Computed values

Q: What does r2SCAN+rVV10 give for Y$_4$As$_3$Te in No. 47?
A: The main component V$_{zz}$ of the EFG tensor at Te is -4.82 ×10²¹ V/m² and the η$_Q$(Te) is 0.19.

Task: estimate the r2SCAN+U result for SnFeMgF$_6$ in No. 5.
Answer: main component V$_{zz}$ of the EFG tensor at Sn 1.52 ×10²¹ V/m² and η$_Q$(Sn) 0.35